DFT-PBE gives the (110) surface of YInN2 [P4/mmm] (7.2 Å film) a workfunction of 3.74 eV.
DFT-PBEsol gives InScO3 [R3c] a bulk modulus K of 175 GPa.
DFT (r2SCAN) gives MoTaO4 [P-421m] (remark: doubtful: it includes the strain energy of another functional's geometry) an enthalpy of formation of -2.49 eV per atom.
optB86b-vdW predicts that a sheet of Hf3Se5Te [Cm] (2L) (remark: doubtful) has a density of states within about 0.2 eV of the Fermi energy of 0.092 states/eV per atom.
DFT-PBEsol gives the (010) Ge2N2O surface [Cmc21] (5.8 Å thin film) an electron affinity (EA) of 4.92 eV.
DFT-PBEsol predicts that the (11-20) Ba2SrSi6 surface [P-3m1] (8.0 Å thin film) (remark: doubtful) has a density of states within about 0.2 eV of the Fermi energy of 0.331 states/eV per atom.
r²SCAN+D3(BJ) gives a neutral missing S atom (site 3 of 4) in NbW2MoS8 [P-6m2] (36 atoms per supercell) a density of states within about 0.4 eV of the Fermi energy of 0.198 states/eV per atom.
DFT-PBEsol predicts that WTeMo2O12 [Cm] has an average electron effective mass of 0.70 m0.